Simulation summary

CdTiO3 (R-3), on the lattice of MgTiO3 | PBE | lowest Γ-point phonon frequency excluding acoustic modes (imaginary reported as negative) 117.3 cm-1 | orientationally averaged electronic relative permittivity ε_r,∞ 5.661 | polarization-averaged long-wavelength refractive index 2.379 | birefringence (n_e − n_o) -0.185
hexagonal-diamond Ge (P63/mmc) | PBE+D3(BJ) | lowest Γ-point phonon frequency excluding acoustic modes (imaginary reported as negative) 49.64 cm-1
lead tin telluride (PbSnTe2) (R-3m, rhombohedral) | PBE | lowest Γ-point phonon frequency excluding acoustic modes (imaginary reported as negative) -36.39 cm-1
ordered Hg0.5Zn0.5Te (P3m1, trigonal), lattice fixed to that of CdZnTe2 | PBEsol | lowest Γ-point phonon frequency excluding acoustic modes (imaginary reported as negative) 22.73 cm-1
ordered Sn0.5Si0.5O2 (P2, monoclinic) | MACE-MPA-0 (machine-learned potential) | lowest Γ-point phonon frequency excluding acoustic modes (imaginary reported as negative) 59.04 cm-1
CdZnSSe (R3m) | Stillinger-Weber (force field) | lowest Γ-point phonon frequency excluding acoustic modes (imaginary reported as negative) 89.45 cm-1
2H-Ag | PET-OMAD-S (machine-learned potential) | lowest Γ-point phonon frequency excluding acoustic modes (imaginary reported as negative) 76.93 cm-1
BaSnZrNbO6 (F-43m, cubic) | SevenNet-l3i5 (machine-learned potential) | lowest Γ-point phonon frequency excluding acoustic modes (imaginary reported as negative) -62.58 cm-1
Ta2Ti3CN4 (Cm, monoclinic) | PET-MAD-S 1.6 (machine-learned potential) | lowest Γ-point phonon frequency excluding acoustic modes (imaginary reported as negative) 130.3 cm-1
chalcopyrite LiInS2 | r²SCAN+D3(BJ) | lowest Γ-point phonon frequency excluding acoustic modes (imaginary reported as negative) 86.11 cm-1
calcium lead sulfide (CaPbS2) (P4/mmm, tetragonal) | PET-OMAD-S (machine-learned potential) | lowest Γ-point phonon frequency excluding acoustic modes (imaginary reported as negative) 65.69 cm-1
Sb2Se2Te (R-3m, rhombohedral), (0001) in-plane biaxial strain of -1% | PBE+D3(BJ) | lowest Γ-point phonon frequency excluding acoustic modes (imaginary reported as negative) 58.35 cm-1
vacancy-ordered double perovskite Rb2TiCl6 | PBEsol | lowest Γ-point phonon frequency excluding acoustic modes (imaginary reported as negative) 42.89 cm-1 | orientationally averaged electronic relative permittivity ε_r,∞ 3.439 | polarization-averaged long-wavelength refractive index 1.855 | birefringence (n_e − n_o) 0.000
PbSi5C6 (P3m1, trigonal) | SevenNet-l3i5+D3(BJ) (machine-learned potential) | lowest Γ-point phonon frequency excluding acoustic modes (imaginary reported as negative) 66.31 cm-1
zinc telluride (ZnTe) (P63mc, hexagonal) | SevenNet-l3i5 (machine-learned potential) | lowest Γ-point phonon frequency excluding acoustic modes (imaginary reported as negative) 31.98 cm-1
indium gallium aluminum nitride (InGaAl2N4) (Cm, monoclinic), uniaxial strain ε = +2.4% along [010] | PBEsol | lowest Γ-point phonon frequency excluding acoustic modes (imaginary reported as negative) 120.2 cm-1 | orientationally averaged electronic relative permittivity ε_r,∞ 5.658 | polarization-averaged long-wavelength refractive index 2.379